atomic O adsorbed on Rh(111) precovered with 3.0 CHC per nm², 1.01 nm² cell / RPBE//rev-vdW-DF2 (remark: the same calculation in rev-vdW-DF2 missed its lab check on clean surfaces) / formation energy relative to H2O(g) and H2(g): 0.79 eV / adsorption energy relative to that on the clean surface (positive = destabilized): 0.18 eV